FeNi4Ir (Cmmm) / DFT (r2SCAN) / ε′(633 nm): -11 / imaginary dielectric function ε2(633 nm): 29